Sr2ScAlO6 (space group Fm-3m)
functional: PBEsol
mean density of states in a window of roughly ±0.2 eV centred on EF: 0.803 states/eV per atom
Hill shear modulus: 65.52 GPa
E_VRH: 171.2 GPa
stiffness matrix element C11: 283.2 GPa
stiffness matrix element C12: 79.63 GPa
stiffness matrix element C44: 48.41 GPa

InCu4Sn (space group F-43m)
functional: r2SCAN
mean density of states in a window of roughly ±0.2 eV centred on EF: 0.230 states/eV per atom

PtRh (space group R3̄m, no. 166)
functional: LDA
mean density of states in a window of roughly ±0.2 eV centred on EF: 1.643 states/eV per atom
mean Fermi velocity ⟨vF⟩: 4.465 10⁵ m/s

TiCoAgCu (space group P4mm, no. 99), under 8 GPa
functional: r²SCAN+rVV10
mean density of states in a window of roughly ±0.2 eV centred on EF: 0.858 states/eV per atom
mean Fermi velocity ⟨vF⟩: 2.282 10⁵ m/s

C15 TiCo₂, shear strain of +5.4% between the [001] and [110] directions
functional: LDA
mean density of states in a window of roughly ±0.2 eV centred on EF: 1.411 states/eV per atom

LaScGa₂ (space group Fm3̄m, no. 225)
functional: vdW-DF3-opt1
mean density of states in a window of roughly ±0.2 eV centred on EF: 0.529 states/eV per atom
mean Fermi velocity ⟨vF⟩: 4.310 10⁵ m/s

NbPSe (space group Immm, no. 71)
functional: r2SCAN
mean density of states in a window of roughly ±0.2 eV centred on EF: 0.402 states/eV per atom

RhNiP (space group F4̄3m, no. 216), fixed CuNiP cell
functional: OFR2
mean density of states in a window of roughly ±0.2 eV centred on EF: 0.506 states/eV per atom
mean Fermi velocity ⟨vF⟩: 4.581 10⁵ m/s
largest single-site spin moment (m_max): 0.000 μB

MgSc₃Mn₂ (space group P4/mmm, no. 123), fixed MgSc₃Ru₂ cell
functional: PBEsol+SOC
mean density of states in a window of roughly ±0.2 eV centred on EF: 1.233 states/eV per atom
largest single-site spin moment (m_max): 1.906 μB
largest magnitude of the atomic orbital moment μL: 0.017 μB

Ga2AlPN2 (space group Imm2)
functional: PBEsol+D3(BJ)
mean density of states in a window of roughly ±0.2 eV centred on EF: 0.054 states/eV per atom

Ti₄Ru₃Ag (space group Pmmm, no. 47)
functional: MS0
mean density of states in a window of roughly ±0.2 eV centred on EF: 0.652 states/eV per atom

VNbGe4 (space group C2/m)
functional: optB88-vdW
mean density of states in a window of roughly ±0.2 eV centred on EF: 0.392 states/eV per atom

ordered HfZn₀.₅Cd₀.₅ (space group P4/mmm, no. 123)
functional: PBEsol
remark: doubtful: the average over energy may be far from the value at the Fermi level itself, and can even change the other way
mean density of states in a window of roughly ±0.2 eV centred on EF: 0.833 states/eV per atom

YNiHgGe₂ (space group I4̄m2, no. 119), fixed YNiHgSi₂ cell
functional: LDA
mean density of states in a window of roughly ±0.2 eV centred on EF: 0.231 states/eV per atom

Ag₂La₃In (space group P4/mmm, no. 123), fixed Mg₂La₃In cell
functional: HSE06
remark: doubtful: the average over energy may be far from the value at the Fermi level itself, and can even change the other way
mean density of states in a window of roughly ±0.2 eV centred on EF: 0.897 states/eV per atom

MoNiAl₂ (space group Fm3̄m, no. 225), (001) biaxial strain, ε = +1%
functional: LDA
mean density of states in a window of roughly ±0.2 eV centred on EF: 0.867 states/eV per atom
mean Fermi velocity ⟨vF⟩: 3.843 10⁵ m/s
average in-plane stress (tensile positive): 2.110 GPa

CaLaRu₂Sn₂ (space group P4mm, no. 99)
functional: HSE06
mean density of states in a window of roughly ±0.2 eV centred on EF: 0.441 states/eV per atom

Ca2Cu2AsSb (space group P-6m2), +2.4% biaxial strain in the (10-10) plane
functional: r²SCAN+SOC
mean density of states in a window of roughly ±0.2 eV centred on EF: 0.147 states/eV per atom
E(ε) − E(0): 9.154 meV/atom
average in-plane stress (tensile positive): 2.732 GPa

Pt₅ZnAl₂ (space group Cmmm, no. 65)
functional: HISS
mean density of states in a window of roughly ±0.2 eV centred on EF: 0.126 states/eV per atom

Cu2CdPbS2Te2 (space group Fmm2), at 2 GPa
functional: SG4
mean density of states in a window of roughly ±0.2 eV centred on EF: 0.299 states/eV per atom

PtCd₅ (space group P6̄m2, no. 187)
functional: HISS
mean density of states in a window of roughly ±0.2 eV centred on EF: 0.251 states/eV per atom

Zr₂RuAl₃ (space group R3̄m, no. 166)
functional: HSE06
mean density of states in a window of roughly ±0.2 eV centred on EF: 0.578 states/eV per atom
Hill shear modulus: 88.37 GPa
E_VRH: 221.1 GPa
stiffness matrix element C11: 247.4 GPa
stiffness matrix element C12: 96.50 GPa
stiffness matrix element C13: 89.44 GPa

ZrPtGe₂ (space group P4/nmm, no. 129)
functional: r²SCAN+rVV10
mean density of states in a window of roughly ±0.2 eV centred on EF: 0.468 states/eV per atom

Cd₂Zn (space group C2/m, no. 12), fixed Au₂Zn cell
functional: mTASK
mean density of states in a window of roughly ±0.2 eV centred on EF: 0.255 states/eV per atom
mean Fermi velocity ⟨vF⟩: 14.93 10⁵ m/s